First-principles data

With r2SCAN, we obtain for YBiO2S (P3m1) a lowest optical-branch frequency at the BZ center (negative for an imaginary mode) of 94.60 cm^-1, a directionally averaged lattice thermal conductivity κ_L at room temperature of 4.585 W/m-K, an in-plane (⊥ c) lattice thermal conductivity at room temperature of 4.873 W/m-K, a c-axis phonon thermal conductivity κ_ph at room temperature of 4.007 W/m-K and a directionally averaged lattice thermal conductivity at room temperature without isotope scattering of 4.589 W/m-K. With MACE-MPA-0 (machine-learned potential), we obtain for Sc4SnO2Se (P-6m2) a lowest optical-branch frequency at the BZ center (negative for an imaginary mode) of 66.33 cm^-1. With PET-OMat-S (machine-learned potential), we obtain for Ag1 Ga1 Hg2 Te4 (I-42m) a lowest optical-branch frequency at the BZ center (negative for an imaginary mode) of 24.55 cm^-1, a directionally averaged lattice thermal conductivity κ_L at room temperature of 0.970 W/m-K, an in-plane (⊥ c) lattice thermal conductivity at room temperature of 1.036 W/m-K, a c-axis phonon thermal conductivity κ_ph at room temperature of 0.837 W/m-K and a directionally averaged lattice thermal conductivity at room temperature without isotope scattering of 0.973 W/m-K. Calculations on Fe1 Ga1 Ge1 (F-43m) with SevenNet-l3i5 (machine-learned potential) yield a lowest optical-branch frequency at the BZ center (negative for an imaginary mode) of 151.4 cm^-1. Calculations on Ca2SrCl6 (P-62m) with PBEsol yield a lowest optical-branch frequency at the BZ center (negative for an imaginary mode) of -69.32 cm^-1, a mean electronic dielectric constant ε_∞ of 3.527, an isotropically averaged refractive index n(λ → ∞) of 1.878 and an optical birefringence (extraordinary minus ordinary) of -0.013. Calculations on Ag4 Sb2 Sr1 (R-3m) (under uniaxial strain of +3% in the [11-20] direction) with PET-OMat-S (machine-learned potential) yield a lowest optical-branch frequency at the BZ center (negative for an imaginary mode) of 34.17 cm^-1. With r2SCAN, we obtain for K1 S1 Tl1 (P2_1/m) a lowest optical-branch frequency at the BZ center (negative for an imaginary mode) of 45.53 cm^-1. Calculations on CsZnBiBr6 (P312) (on the lattice of CsCdBiBr6) with r2SCAN yield a lowest optical-branch frequency at the BZ center (negative for an imaginary mode) of 25.62 cm^-1, a mean electronic dielectric constant ε_∞ of 3.216, an isotropically averaged refractive index n(λ → ∞) of 1.793 and an optical birefringence (extraordinary minus ordinary) of -0.242. With GFN1-xTB (tight binding), we obtain for anti-CdI2-type Ti2O (under uniaxial strain of +1% in the [1-100] direction) a lowest optical-branch frequency at the BZ center (negative for an imaginary mode) of 155.6 cm^-1. With PET-OMAD-S (machine-learned potential), we obtain for Au3Cu (I4/mmm) (+1.2% biaxial strain in the (100) plane) a lowest optical-branch frequency at the BZ center (negative for an imaginary mode) of 75.15 cm^-1. Calculations on LaTiAu2Zn (I-4m2) with PBEsol yield a lowest optical-branch frequency at the BZ center (negative for an imaginary mode) of 77.56 cm^-1. Calculations on As2 Ba1 Cu2 Sr1 (P-3m1) with HSE06 yield a lowest optical-branch frequency at the BZ center (negative for an imaginary mode) of 77.84 cm^-1. With rVV10, we obtain for MnSnS4 (P2/m) (+1.5% shear strain between [010] and [001]) a lowest optical-branch frequency at the BZ center (negative for an imaginary mode) of 94.35 cm^-1. Calculations on Ag4 Ca1 P2 (Cmmm) (at 5 GPa) with MACE-MPA-0 (machine-learned potential) yield a lowest optical-branch frequency at the BZ center (negative for an imaginary mode) of 75.42 cm^-1. With r2SCAN, we obtain for Pt1 Te5 (P2/m) (sheared by +3.38% between the [010] and [100] axes) a lowest optical-branch frequency at the BZ center (negative for an imaginary mode) of 36.86 cm^-1. Calculations on Be2 K1 Li1 Sb2 (P-3m1) with PBEsol yield a lowest optical-branch frequency at the BZ center (negative for an imaginary mode) of 46.79 cm^-1. With r2SCAN, we obtain for In1 Pd7 (I4/mmm) a lowest optical-branch frequency at the BZ center (negative for an imaginary mode) of 94.41 cm^-1. Calculations on N1 Zr2 (P4_2/mnm) with PBEsol yield a lowest optical-branch frequency at the BZ center (negative for an imaginary mode) of 51.91 cm^-1. With r2SCAN, we obtain for Be1 Cd3 Se4 (R3m) a lowest optical-branch frequency at the BZ center (negative for an imaginary mode) of 26.57 cm^-1. With LDA, we obtain for Ag1 Au1 Ti4 (Cmmm) a lowest optical-branch frequency at the BZ center (negative for an imaginary mode) of 72.05 cm^-1. Calculations on In1 Pd3 (Pm-3m) (under uniaxial strain of -1.6% in the [110] direction) with SevenNet-0 (machine-learned potential) yield a lowest optical-branch frequency at the BZ center (negative for an imaginary mode) of 101.7 cm^-1. Calculations on NiP (Cmcm) (on the lattice of MoP) with HSE06 yield a lowest optical-branch frequency at the BZ center (negative for an imaginary mode) of -188.3 cm^-1. Calculations on Al1 Mn1 (Pm-3m) ((111)-plane biaxial strain: +1%) with r2SCAN yield a lowest optical-branch frequency at the BZ center (negative for an imaginary mode) of 294.5 cm^-1. With r2SCAN, we obtain for C1 Ge5 (P2_1) (under uniaxial strain of +3% in the [010] direction) a lowest optical-branch frequency at the BZ center (negative for an imaginary mode) of 63.43 cm^-1.